Relaxed structures from a DFT study of a free-standing 0.99 nm diameter [100] nanowire of TaN (Fm-3m); 32 atoms per repeat

They can include metastable forms, forms that only their symmetry keeps from distorting, and reference structures, such as a clean host or a free molecule. Many lattices were held, and may come from another functional.

A wire (16 N and 16 Ta atoms), relaxed in PBEsol:
32
Lattice="4.3996 0 0 0 20.3 0 0 -10.15 17.5803" pbc="T F F"
N 0.002 5.081 4.268
Ta 2.202 5.082 4.472
N 2.225 3.353 5.519
N 2.225 6.806 5.527
Ta 0.033 3.558 5.832
Ta 0.034 6.603 5.838
N 4.368 1.816 7.058
Ta 2.138 5.076 7.137
N 4.372 8.341 7.066
Ta 2.16 2.128 7.265
N 4.319 5.077 7.309
Ta 2.164 8.026 7.275
N 2.19 0.561 8.779
Ta 4.389 0.764 8.787
Ta 0.048 3.429 8.786
N 2.264 3.598 8.789
N 2.261 6.55 8.793
Ta 0.046 6.718 8.792
Ta 4.392 9.386 8.8
N 2.193 9.588 8.793
Ta 2.161 2.122 10.315
N 4.329 5.073 10.267
Ta 2.167 8.024 10.324
Ta 2.144 5.072 10.433
N 4.369 1.807 10.516
N 4.374 8.34 10.527
Ta 0.024 3.548 11.741
Ta 0.025 6.596 11.746
N 2.215 3.339 12.06
N 2.217 6.803 12.065
Ta 2.196 5.07 13.104
N 4.396 5.068 13.306

A wire (16 N and 16 Ta atoms), relaxed in PBEsol:
32
Lattice="4.3996 0 0 0 20.3 0 0 -10.15 17.5803" pbc="T F F"
N 0 5.075 4.274
Ta 2.2 5.075 4.476
N 2.2 3.34 5.516
N 2.2 6.81 5.515
Ta 0 3.55 5.838
Ta 0 6.6 5.838
N 0 1.8 7.055
Ta 2.2 5.075 7.139
N 0 8.35 7.055
Ta 2.2 2.123 7.265
N 0 5.075 7.315
Ta 2.2 8.027 7.265
N 2.2 0.56 8.79
Ta 0 0.761 8.79
Ta 0 3.423 8.79
N 2.2 3.6 8.79
N 2.2 6.55 8.79
Ta 0 6.727 8.79
Ta 0 9.389 8.79
N 2.2 9.59 8.79
Ta 2.2 2.123 10.315
N 0 5.075 10.265
Ta 2.2 8.027 10.315
Ta 2.2 5.075 10.442
N 0 1.8 10.526
N 0 8.35 10.526
Ta 0 3.55 11.742
Ta 0 6.6 11.742
N 2.2 3.34 12.065
N 2.2 6.81 12.065
Ta 2.2 5.075 13.104
N 0 5.075 13.306

A wire (16 N and 16 Ta atoms), relaxed in r2SCAN:
32
Lattice="4.3996 0 0 0 20.3 0 0 -10.15 17.5803" pbc="T F F"
N 0.026 5.083 4.259
Ta 2.177 5.081 4.466
N 2.257 3.294 5.448
N 2.258 6.865 5.454
Ta 0.061 3.543 5.84
Ta 0.061 6.617 5.844
N 4.333 1.74 6.999
N 4.335 8.417 7.008
Ta 2.129 5.077 7.097
Ta 2.129 2.131 7.25
N 4.298 5.079 7.303
Ta 2.131 8.024 7.259
N 2.165 0.547 8.783
Ta 0.014 0.753 8.785
Ta 0.061 3.385 8.787
N 2.29 3.589 8.788
N 2.289 6.56 8.79
Ta 0.06 6.764 8.793
Ta 0.015 9.396 8.798
N 2.167 9.601 8.794
Ta 2.131 2.126 10.324
N 4.301 5.071 10.276
Ta 2.134 8.019 10.333
Ta 2.13 5.073 10.479
N 4.334 1.732 10.573
N 4.338 8.415 10.585
Ta 0.058 3.534 11.736
Ta 0.057 6.609 11.739
N 2.253 3.28 12.13
N 2.252 6.861 12.137
Ta 2.176 5.069 13.111
N 0.023 5.067 13.316

A wire (16 N and 16 Ta atoms, net moment 1.9 μB), relaxed in r2SCAN:
32
Lattice="4.3996 0 0 0 20.3 0 0 -10.15 17.5803" pbc="T F F"
N 0.028 5.082 4.259
Ta 2.178 5.081 4.465
N 2.256 3.294 5.448
N 2.257 6.865 5.454
Ta 0.06 3.544 5.84
Ta 0.06 6.616 5.844
N 4.334 1.74 7
N 4.336 8.417 7.009
Ta 2.129 5.077 7.098
Ta 2.131 2.131 7.251
N 4.299 5.078 7.303
Ta 2.132 8.024 7.26
N 2.163 0.547 8.782
Ta 0.013 0.752 8.785
Ta 0.061 3.385 8.787
N 2.29 3.589 8.788
N 2.289 6.56 8.79
Ta 0.06 6.764 8.793
Ta 0.014 9.397 8.798
N 2.165 9.601 8.794
Ta 2.132 2.125 10.323
N 4.302 5.071 10.276
Ta 2.135 8.02 10.333
Ta 2.13 5.073 10.479
N 4.335 1.732 10.573
N 4.338 8.415 10.584
Ta 0.057 3.534 11.736
Ta 0.056 6.608 11.74
N 2.252 3.281 12.13
N 2.252 6.86 12.136
Ta 2.177 5.069 13.112
N 0.025 5.067 13.317
